Calculated properties

Co2YGeAs (Fmm2) by r2SCAN -> magnetization M 0.32 Bohr magnetons per atom
TlCsGeCl5Br (Imm2) by r2SCAN+SOC -> atomic volume 29.3 A^3/atom
Pb2CuAs3 (Cc) by r2SCAN -> atomic volume 27.5 A^3/atom
SnV4N2O (P-6m2) by r2SCAN -> atomic volume 11.1 A^3/atom